{"compound": "4H-SiC", "system": "vanadium substitutional on Si next to a Cl substitutional on C, 4H polytype, charge +3, spin 1/2, on the quasi-cubic site of C and the quasi-cubic site of Si, about Cs symmetry, nucleus: C with 3 Si at 1.87 to 1.92 Å and 1 V at 1.88 Å, 1.88 Å from the atom with the most spin", "method": "r2SCAN on HSE06 geometries", "spin-up minus spin-down electron count in the atom's Voronoi cell [electrons]": -0.047}
{"compound": "rutile (TiO2)", "system": "Ta substitutional on Ti, charge 0, spin 1/2, about C2v symmetry, nucleus: Ti with 6 O at 2.00 to 2.03 Å, with the most spin", "method": "DD-PBE0 on HSE06 geometries", "remark": "the defect's images may have set the spin's place", "spin-up minus spin-down electron count in the atom's Voronoi cell [electrons]": 0.580}
{"compound": "cubic GaP", "system": "Ta substitutional on Ga, charge 0, spin 1, about Td symmetry, nucleus: Ga with 4 P at 2.36 Å, 7.72 Å from the atom with the most spin, mean of 12 alike", "method": "HSE06", "spin-up minus spin-down electron count in the atom's Voronoi cell [electrons]": 0.002, "local p-channel spin population (PAW-sphere projection) [electrons]": 0.001}
{"compound": "HfO2", "space_group": "Pca21", "system": "La on Hf's site next to Ta on Hf's site, charge +1, spin 1/2, about C1 symmetry, nucleus: Hf with 7 O at 2.00 to 2.32 Å, 2.08 Å from the atom with the most spin", "method": "HSE06", "remark": "a lower, rearranged state exists; the electron may be partly the host's own", "spin-up minus spin-down electron count in the atom's Voronoi cell [electrons]": -0.011, "Ns↑ − Ns↓ in the atom's PAW sphere [electrons]": -0.001, "local p-channel spin population (PAW-sphere projection) [electrons]": -0.001, "d-orbital spin population in the atom's PAW sphere [electrons]": -0.011}
{"compound": "diamond cubic Si", "space_group": "Fd-3m", "system": "Be in an interstitial position, charge +1, spin 1/2, about D3d symmetry, nucleus: Si with 4 Si at 2.35 to 2.36 Å, 5.24 Å from the atom with the most spin, mean of 12 alike", "method": "PBEsol on HSE06 geometries", "spin-up minus spin-down electron count in the atom's Voronoi cell [electrons]": 0.008}
{"compound": "ordered Hf0.5Zr0.5O2", "space_group": "Pc", "system": "W substitutional on Hf next to a La substitutional on Hf, polar orthorhombic phase, Hf and Zr in alternate (001) planes, charge -1, spin 1, about C1 symmetry, nucleus: La with 8 O at 2.23 to 2.92 Å, part of the defect, 3.68 Å from the atom with the most spin", "method": "PBEsol on HSE06 geometries", "spin-up minus spin-down electron count in the atom's Voronoi cell [electrons]": 0.007}
{"compound": "monoclinic ZrO2", "space_group": "P21/c", "system": "F substitutional on O next to a Cl substitutional on O, charge +1, spin 1/2, on the O site with 3 Zr at a mean 2.09 Å and the O site with 3 Zr at a mean 2.09 Å, about C1 symmetry, nucleus: F with 3 Zr at 2.17 to 2.30 Å, part of the defect, 2.3 Å from the atom with the most spin", "method": "HSE06", "spin-up minus spin-down electron count in the atom's Voronoi cell [electrons]": 0.038, "local p-channel spin population (PAW-sphere projection) [electrons]": 0.004}
{"compound": "hafnon (HfSiO4)", "system": "vacancy on the O sublattice next to a B substitutional on Si, charge 0, spin 1/2, about Cs symmetry, nucleus: Hf with 8 O at 2.12 to 2.29 Å, 6.58 Å from the atom with the most spin", "method": "PBEsol on HSE06 geometries", "spin-up minus spin-down electron count in the atom's Voronoi cell [electrons]": 0.005}
{"compound": "C-type Y2O3", "system": "vacancy on the O sublattice next to a Si substitutional on Y, charge +2, spin 1/2, on the Y site with 6 O at a mean 2.28 Å, about C1 symmetry, nucleus: Y with 5 O at 2.20 to 2.51 Å, 4.01 Å from the atom with the most spin", "method": "HSE06", "spin-up minus spin-down electron count in the atom's Voronoi cell [electrons]": 0.189, "Ns↑ − Ns↓ in the atom's PAW sphere [electrons]": 0.013, "local p-channel spin population (PAW-sphere projection) [electrons]": 0.039, "d-orbital spin population in the atom's PAW sphere [electrons]": 0.045, "f-orbital spin population in the atom's PAW sphere [electrons]": 0.003}
{"compound": "wurtzite AlN", "space_group": "P63mc", "system": "vacancy on the Al sublattice next to a Sc substitutional on Al, charge 0, spin 3/2, about Cs symmetry, nucleus: Al with 4 N at 1.87 to 1.89 Å, 1.87 Å from the atom with the most spin, mean of 2 alike, the higher in isotropic coupling's size of 2 such", "method": "PBEsol on HSE06 geometries", "spin-up minus spin-down electron count in the atom's Voronoi cell [electrons]": 0.001}
{"compound": "hexagonal La2O3", "space_group": "P-3m1", "system": "Cr on La's site, charge -2, spin 5/2, about C1 symmetry, nucleus: La with 7 O at 2.35 to 2.95 Å, 3.37 Å from the atom with the most spin, mean of 2 alike", "method": "PBEsol on HSE06 geometries", "remark": "this charge is never the stable one; the ground state is unsure", "spin-up minus spin-down electron count in the atom's Voronoi cell [electrons]": 0.032}
{"compound": "α-quartz SiO2", "system": "Tc substitutional on Si, charge +1, spin 1, about C2 symmetry, nucleus: Tc with 4 O at 1.80 Å, part of the defect and with the most spin", "method": "HSE06", "spin-up minus spin-down electron count in the atom's Voronoi cell [electrons]": 1.379, "Ns↑ − Ns↓ in the atom's PAW sphere [electrons]": 0.005, "local p-channel spin population (PAW-sphere projection) [electrons]": -0.006, "d-orbital spin population in the atom's PAW sphere [electrons]": 1.364, "f-orbital spin population in the atom's PAW sphere [electrons]": -0.001}
{"compound": "ZrSiO4", "space_group": "I41/amd", "system": "Al on Si's site next to a vacancy of O, charge +2, spin 1/2, about C1 symmetry, nucleus: O with 1 Si at 1.62 Å and 2 Zr at 2.18 to 2.28 Å, 2.45 Å from the atom with the most spin", "method": "r2SCAN on HSE06 geometries", "spin-up minus spin-down electron count in the atom's Voronoi cell [electrons]": 0.015}
{"compound": "zinc-blende SiGe", "space_group": "F-43m", "system": "Ga on Si's site next to a vacancy of Si, an ordered alloy, charge 0, spin 1/2, about C1 symmetry, nucleus: Ge with 2 Si at 2.43 to 2.45 Å and 1 Ga at 2.56 Å, 3.63 Å from the atom with the most spin", "method": "PBEsol on HSE06 geometries", "spin-up minus spin-down electron count in the atom's Voronoi cell [electrons]": 0.050}
{"compound": "diamond-cubic Ge", "space_group": "Fd-3m", "system": "substitutional S atom next to a substitutional In atom, at the measured lattice, charge 0, spin 1/2, about C3v symmetry, nucleus: Ge with 4 Ge at 2.45 Å, 7.93 Å from the atom with the most spin, mean of 6 alike", "method": "r2SCAN on HSE06 geometries", "remark": "the cell is far too small for this state; sensitive to the k-mesh", "spin-up minus spin-down electron count in the atom's Voronoi cell [electrons]": 0.009}
{"compound": "α-Al2O3", "space_group": "R-3c", "system": "Ga on Al's site next to La on Al's site, charge +2, spin 1, about C1 symmetry, nucleus: La with 10 O at 2.14 to 3.01 Å, part of the defect, 4.19 Å from the atom with the most spin", "method": "HSE06", "spin-up minus spin-down electron count in the atom's Voronoi cell [electrons]": 0.042, "Ns↑ − Ns↓ in the atom's PAW sphere [electrons]": 0.004, "local p-channel spin population (PAW-sphere projection) [electrons]": 0.025, "d-orbital spin population in the atom's PAW sphere [electrons]": 0.012, "f-orbital spin population in the atom's PAW sphere [electrons]": 0.004}
{"compound": "tetragonal rutile SnO2", "system": "Mn substitutional on Sn, charge +1, spin 2, about C2v symmetry, nucleus: Sn with 6 O at 2.02 to 2.25 Å, 3.94 Å from the atom with the most spin, mean of 2 alike", "method": "r2SCAN on HSE06 geometries", "spin-up minus spin-down electron count in the atom's Voronoi cell [electrons]": -0.006}
{"compound": "zinc-blende InP", "system": "vacancy on the In sublattice next to a S substitutional on P, charge 0, spin 1, about Cs symmetry, nucleus: P with 4 In at 2.56 Å, 4.05 Å from the atom with the most spin, mean of 2 alike", "method": "r2SCAN on HSE06 geometries", "remark": "the ground state is unsure", "spin-up minus spin-down electron count in the atom's Voronoi cell [electrons]": 0.046}
{"compound": "zinc-blende GaAs", "space_group": "F-43m", "system": "Ga on As's site next to N on As's site, charge -1, spin 1/2, about C1 symmetry, nucleus: Ga with 3 As at 2.44 to 2.48 Å and 1 Ga at 2.50 Å, 2.5 Å from the atom with the most spin", "method": "PBEsol on HSE06 geometries", "spin-up minus spin-down electron count in the atom's Voronoi cell [electrons]": 0.146}
{"compound": "cubic diamond (C)", "system": "substitutional Mg atom next to a substitutional Be atom, charge 0, spin 1, about C3v symmetry, nucleus: C with 4 C at 1.53 to 1.55 Å, 2.38 Å from the atom with the most spin, mean of 3 alike", "method": "r2SCAN on HSE06 geometries", "spin-up minus spin-down electron count in the atom's Voronoi cell [electrons]": 0.032}